r²SCAN predicts that CaMgB4 (calcium magnesium boride) [P6/mmm] has a bandwidth of hyperbolic dispersion of 0.00 eV, a C* value in CIELAB colour space of 16, a perceptual lightness L* of 67, an a* of 14, a b* component in CIE L*a*b* color space of 7 and a lowest plasma energy Ep over electric-field directions of 2.99 eV. r²SCAN gives LuMgAl intermetallic [P-62m] a bandwidth of hyperbolic dispersion of 0.00 eV, a C* value in CIELAB colour space of 3, a perceptual lightness L* of 85, an a* of -1, a b* component in CIE L*a*b* color space of 3 and a lowest plasma energy Ep over electric-field directions of 2.23 eV. r²SCAN gives PdPtZn6 intermetallic [P4/mmm] a bandwidth of hyperbolic dispersion of 0.00 eV, a C* value in CIELAB colour space of 2, a perceptual lightness L* of 81, an a* of 1, a b* component in CIE L*a*b* color space of 2 and a lowest plasma energy Ep over electric-field directions of 4.86 eV. r²SCAN gives BaThPd2P2 (barium thorium palladium phosphide) [P6_3/mmc] a bandwidth of hyperbolic dispersion of 0.00 eV, a C* value in CIELAB colour space of 10, a perceptual lightness L* of 75, an a* of 1, a b* component in CIE L*a*b* color space of 10 and an α_sol (flat surface) of 55 %.